formula	system	theory	remark	result
Ruddlesden-Popper Sr₅Ti₄O₁₃ with 1 Sr replaced by Ba per 2 formula units	stress-free, space group P1, the ideal Ruddlesden-Popper cell's axes a ≤ b, single domain at 0 K and fixed strain	PBEsol	the same calculation in r2SCAN+rVV10 missed its lab check; a very soft mode makes the permittivity uncertain along one axis; functionals disagree over twofold along one direction; functionals disagree on whether it's polar; the cell is polar, so this may be a frozen ferroelectric's response	orientationally averaged static dielectric constant 327; static dielectric constant ε0 in the a direction 493; static relative permittivity along the b axis 434; static dielectric tensor component εcc 52.6
P21/c Hf₀.₅Zr₀.₅O₂ co-doped with 6.25% Gd and 3.12% Ge on the cation sublattice, charge-compensated by vacancies on 1.56% of O sites	σ = 0, single SQS configuration, Zr₁₅Hf₁₄Gd₂GeO₆₃	PBEsol	-	mean static relative permittivity at constant strain 19.3; lowest principal low-frequency permittivity at constant strain, electronic plus ionic 16.2; intermediate principal static dielectric constant (strain-clamped) 20.0; largest principal static dielectric constant at fixed strain 21.7
Ruddlesden-Popper Sr₄Ti₃O₁₀ with 2 Ti replaced by Hf per 2 formula units	lowest-energy configuration located, stress-free, space-group symmetry P21/c, ideal Ruddlesden-Popper axes with a ≤ b, clamped single domain at 0 K	LDA	the same calculation in r2SCAN+rVV10 missed its lab check; the Ruddlesden-Popper cell can't hold tilts that may lower it; functionals disagree over twofold along one direction	orientationally averaged static dielectric constant 108; static dielectric constant ε0 in the a direction 150; static relative permittivity along the b axis 150; static dielectric tensor component εcc 25.7
Y+V co-substituted ZrO₂ with the tetragonal P42/nmc structure (cation-site fractions: 6.25% Y, 6.25% V)	σ = 0, single SQS configuration, Zr₂₈Y₂V₂O₆₄	r2SCAN	the same calculation in r2SCAN+rVV10 missed its lab check	mean static relative permittivity at constant strain 39.7; lowest principal low-frequency permittivity at constant strain, electronic plus ionic 22.9; intermediate principal static dielectric constant (strain-clamped) 45.8; largest principal static dielectric constant at fixed strain 50.5